With DFT (r2SCAN), we obtain for rubidium hexafluoroplatinate(IV) (space group P-3m1) a B/G ratio of 1.97, a longitudinal sound velocity v_L of 3.01 km s⁻¹, a transverse wave speed c_T of 1.66 km s⁻¹, an average speed of sound of 1.85 km s⁻¹, a characteristic Debye temperature Θ of 217 K and a minimum lattice thermal conductivity κ_min of 0.55 W m⁻¹ K⁻¹.